{"compound": "hexagonal HfTe2", "space_group": "P63mc, no. 186", "system": "ultrathin sheet, 2 ML", "method": "PBE+D3(BJ)", "mean nearest-neighbor separation [Å]": 2.875, "thickness between the outermost atoms [Å]": 10.36, "average layer-to-layer distance [Å]": 6.759}
{"compound": "trigonal ordered InSe0.75S0.25", "space_group": "P3m1, no. 156", "system": "neutral S vacancy, 32-atom host supercell", "method": "DFT-LDA", "calculated gap between the highest occupied and lowest unoccupied levels [eV]": 0.359}
{"compound": "C11b WSi2", "system": "neutral interstitial N, 27-atom host supercell", "method": "GGA-PBEsol", "maximum displacement of a host atom from its unrelaxed position [Å]": 0.220}
{"compound": "hexagonal PtMn3(0001)", "space_group": "P63/mmc, no. 194", "system": "6.0 Å thick film", "method": "GGA-PBEsol", "remark": "doubtful", "mean nearest-neighbor separation [Å]": 2.349, "film thickness measured between the outermost atomic centers [Å]": 3.942, "smallest interatomic separation [Å]": 2.244}
{"compound": "MgCdGa4O8", "space_group": "R3m", "method": "GFN1-xTB (tight binding)", "elastic constant C44 [GPa]": 26.76, "largest normal-mode wavenumber at the simulation cell's Brillouin-zone center [1/cm]": 560.1, "polycrystalline Poisson's ratio ν (Hill average)": 0.349, "polycrystalline P-wave velocity [km s⁻¹]": 5.011, "polycrystalline transverse sound velocity [km s⁻¹]": 2.413, "ΘD (elastic) [K]": 359.3}
{"compound": "trigonal WTaS3Se", "space_group": "P3m1, no. 156", "system": "Se-site P, 1/4 substitution", "method": "PBE+D3(BJ)", "unit-cell parameter a [Å]": 3.261, "c lattice constant [Å]": 12.07, "⟨d⟩ from the doped site to its 3 NNs [Å]": 2.425, "relative change in volume per atom [%]": -0.782}
{"compound": "tetragonal Sn2CdBeP4", "space_group": "I-4, no. 82", "method": "RPBE", "reciprocal of the direction-averaged inverse hole effective mass [m_0]": 0.172}
{"compound": "tetragonal SiO2(110)", "space_group": "I-4, no. 82", "system": "12.5 Å thick film", "experiment": "SiO2 (phase not stated): electron affinity = 0.9 eV", "method": "GGA-PBE", "conduction band minimum below the vacuum level [eV]": 4.33}
{"compound": "Li3Sb", "space_group": "Fm-3m", "system": "neutral Li vacancy (next to 8 Li), 32-atom cell, Li-rich", "method": "GGA-PBE", "formation enthalpy [eV]": 0.89}
{"compound": "orthorhombic VGeSn(010)", "space_group": "Fdd2, no. 43", "system": "11.2 Å thick film", "method": "rVV10", "density of states N(E) averaged over approximately EF ± 0.2 eV [states/eV per atom]": 0.903, "spin polarisation near the Fermi level [%]": 11.28, "largest atomic spin magnetic moment [μ_B]": 1.505}
{"compound": "cubic In3YN4", "space_group": "Pm-3m, no. 221", "method": "WC", "calculated VBM–CBM gap [eV]": 0.00}
{"compound": "monoclinic Bi2Sn2Ni3", "space_group": "C2/m, no. 12", "method": "DFT-LDA", "volume per atom [Å³/atom]": 18.5}
{"compound": "rhombohedral BiSbSeTe2", "space_group": "R3m, no. 160", "system": "ultrathin sheet, 1 ML", "method": "PET-OMAD-S+D3(BJ) (machine-learned potential)", "cleaving energy [J m-2]": 0.75}
{"compound": "Au", "space_group": "Fm-3m", "system": "(111) surface, 11.8 Å film", "experiment": "Au (Fm-3m): mean surface energy = 1.39 J/m² (at melting point)", "method": "PET-MAD-S 1.6 (machine-learned potential)", "surface energy per unit area [J m-2]": 0.83}
{"compound": "monoclinic ZrHfAl4C5", "space_group": "Cm, no. 8", "method": "r2SCAN meta-GGA", "density of states N(E) averaged over approximately EF ± 0.4 eV [states/eV per atom]": 0.138}
{"compound": "monoclinic MoWS3Se", "space_group": "Pm, no. 6", "system": "ultrathin sheet, 2 ML", "method": "HSE06 hybrid DFT", "remark": "doubtful", "ionisation energy [eV]": 6.01}